Crystal, Symmetry, System, Functional, Remark, Substitution energy [eV]
TaMoS4, R3m, "Bi substituting for Ta, 1 in 4", r2SCAN meta-GGA, doubtful: it includes the strain energy of another functional's geometry, 5.55
Pt3In2, P63/mmc, "antimony atom occupying an indium lattice site (SbIn) (site 3 of 3), 1 in every 16 substituted", HSE06 hybrid DFT, -, 0.55
AgInSe2, R-3m, "arsenic atom occupying a silver lattice site (AsAg), 1 in every 13 substituted", MS-B86bl, doubtful: it includes the strain energy of another functional's geometry, -0.07
Mg2ScWO6, R3, "Ca substituting for Mg (site 2 of 2), 1 in 8", r2SCAN meta-GGA, doubtful, -0.40
Au2AgIn2Sn, P-4m2, "nickel atom occupying a gold lattice site (NiAu), 1 in every 8 substituted", PET-OMat-S (machine-learned potential), -, 0.34
YScN2, P2/m, "carbon atom occupying a nitrogen lattice site (CN) (site 2 of 4), 1 in every 12 substituted", optB88-vdW, doubtful: it includes the strain energy of another functional's geometry, 3.88
ε-TaN, P-62m, "calcium atom occupying a tantalum lattice site (CaTa) (3-fold site), 1 in every 18 substituted", r2SCAN+SOC, doubtful: it includes the strain energy of another functional's geometry, 2.03
BiBO3, P21/c, "antimony atom occupying a bismuth lattice site (SbBi), 1 in every 8 substituted", DFT-LDA, doubtful: it includes the strain energy of another functional's geometry, 0.47
chalcopyrite CdSiAs2, I-42d, "W substituting for Cd, 1 in 8", PET-OMat-S (machine-learned potential), -, 3.37
Hf3Ta2S5Se5, P3m1, "arsenic atom occupying a sulfur lattice site (AsS) (site 1 of 5), 1 in every 15 substituted", rVV10, -, 1.52
TiS, P-6m2, "tungsten atom occupying a titanium lattice site (WTi), 1 in every 18 substituted", DFT (PBEsol), -, 2.72
ζ-Cu10Sn3, P63/m, "arsenic atom occupying a tin lattice site (AsSn), 1 in every 6 substituted", PET-MAD-S 1.6 (machine-learned potential), -, 0.42
Mo2GaC MAX phase, P63/mmc, "Ni substituting for Mo, 1 in 16", PET-OMat-S (machine-learned potential), -, 0.52
chalcopyrite ZnSnP2, -, "rhodium atom occupying a zinc lattice site (RhZn), 1 in every 10 substituted", BEEF-vdW, doubtful: it includes the strain energy of another functional's geometry, 1.16
Hf5Si3, P63/mcm, "antimony atom occupying a hafnium lattice site (SbHf) (15-fold site), 1 in every 20 substituted", r2SCAN meta-GGA, -, 3.15
stannite Cu2HgSnSe4, I-42m, "Cr substituting for Cu, 1 in 8", DFT (PBEsol), -, 0.88
marcasite-type RuN2, -, "molybdenum atom occupying a ruthenium lattice site (MoRu), 1 in every 8 substituted", WC, doubtful: it includes the strain energy of another functional's geometry, -0.66
In6As5Sb, P-1, "Ge substituting for As (site 2 of 3), 1 in 10", PET-MAD-S 1.6 (machine-learned potential), -, 0.83
CaF2-type PtAl2, -, "silicon atom occupying a platinum lattice site (SiPt), 1 in every 8 substituted", SOGGA, doubtful: it includes the strain energy of another functional's geometry, 1.63
Fe11Si5, Pm-3m, "Mn substituting for Fe (next to 3 Fe and 5 Si), 1 in 22", HSE06 hybrid DFT, doubtful: it includes the strain energy of another functional's geometry, 0.50
chalcopyrite CuGaTe2, -, "platinum atom occupying a copper lattice site (PtCu), 1 in every 8 substituted", HSE06 hybrid DFT, doubtful: it includes the strain energy of another functional's geometry, 0.94
Pd5GaP, P4/mmm, "indium atom occupying a gallium lattice site (InGa), 1 in every 4 substituted", DFT (PBEsol), -, 0.11
Ga6P4AsSb, Pm, "sulfur atom occupying an arsenic lattice site (SAs), 1 in every 4 substituted", DFT-LDA, doubtful: it includes the strain energy of another functional's geometry, -0.12
TaMo3CN3, P3m1, "silicon atom occupying a carbon lattice site (SiC), 1 in every 4 substituted", rMS-RPBEl, doubtful: it includes the strain energy of another functional's geometry, 2.90